DFT results

formula  symmetry  case  functional  remark  result
Na$_{2}$Pd$_{3}$Tl  R-3m  -  DFT (r2SCAN)  -  V/N 19.6 Å³ per atom
Tm$_{4}$GeSe$_{3}$  I4/mmm  -  r2SCAN+rVV10  -  modulus of elasticity in shear 57 GPa; E 140 GPa
(10-10)-oriented MAX-phase Ti$_{2}$GeC surface  -  -  RPBE  on (10−10), O next to Ti, H to C and Ti  E$_{a}$(H$_{2}$O(g) dissociative adsorption, RPBE) 0.02 eV; dissociation barrier of adsorbed H$_{2}$O (RPBE) 0.49 eV; E$_{TS}$ for H$_{2}$O dissociation in RPBE 0.02 eV
Ga$_{2}$AlN$_{3}$  Cmc2$_{1}$  neutral Ga vacancy, gallium-rich environment  DFT (r2SCAN)  -  ΔE$_{f}$ 7.50 eV
sodium trivanadate (NaV$_{3}$O$_{8}$)  P2$_{1}$/m  -  DFT (r2SCAN)  -  ΔH$_{f}$ -2.52 eV atom⁻¹
magnesium dimolybdate (MgMo$_{2}$O$_{7}$)  P2$_{1}$/c  Ni interstitial  DFT (r2SCAN)  -  binding energy of a single interstitial Ni atom -1.69 eV; effective volume of one added nickel atom -1.8 Å^3; change in the cell's net magnetic moment due to a single nickel interstitial 0.00 μB
rhenium ditelluride (ReTe$_{2}$)  P-1  -  HSE06+D3  -  net spin moment 0.00 μB/atom
Cs$_{2}$PbBr$_{6}$  Fm-3m  -  r2SCAN+rVV10  -  density ρ 4.94 g/cc; energy above the convex hull of competing phases 2 meV atom⁻¹; E$_{coh}$ 2.82 eV atom⁻¹
Y$_{4}$TeS$_{2}$  R-3m  -  r2SCAN+rVV10  -  modulus of elasticity in shear 41 GPa; E 104 GPa
Cs8CuAu8I16Br7  P1  -  r2SCAN+rVV10  -  V/N 38.2 Å³ per atom
Ti$_{6}$GaC  R-3  -  DFT (r2SCAN)  -  ΔH$_{f}$ -0.38 eV atom⁻¹
ordered Zr$_{0.2}$Ti$_{0.8}$C  I4/m  -  DFT (r2SCAN)  -  net spin moment 0.00 μB/atom